DFT results

| Crystal | Symmetry | Case | Functional | Phonon thermal conductivity in the a direction inside one 100 nm grain [W/mK] | Lattice thermal conductivity along the b axis within a single 100 nm grain [W/mK] | Intragrain lattice thermal conductivity along c for a grain size of 100 nm [W/mK] |
|---|---|---|---|---|---|---|
| Ca5VO6 | C2/m | at 600 K | r²SCAN+U | 5.7 | 5.3 | 5.7 |